First-principles data

Calculations on Al2O7Ti2 in C2/m with AM05+U yield a hole mass (harmonic mean over directions) of 1.511 m_e.

Calculations on C2TaZr2 in C2/c with PBEsol yield an energy of formation of -0.78 eV/atom.

Calculations on CuPd2Sn in Fm-3m (at p = 4 GPa) with HSE06 (remark: doubtful: it includes the strain energy of another functional's geometry) yield an enthalpy relative to the P4/mmm structure of -46.78 meV/atom.

Calculations on In4LiY5 in P4/mmm with PBEsol yield an energy of formation of -0.45 eV/atom.

Calculations on BiCuFe in P4/nmm (+0.8% strain applied along the [001] axis) with PBEsol yield a net moment of 0.80 μB/atom.

Calculations on Co5Pt6 in Immm with TM yield a theoretical band gap of 0.00 eV.

With r2SCAN, we obtain for BMg2Pt4 in Cmmm (at p = 9 GPa) a longest distance from B to its first shell of neighbours of 2.069 Å and a change in volume of -4.543 %.

Calculations on BrOSb in P4/nmm with LDA yield a median energy of the optical transitions of 4.864 eV.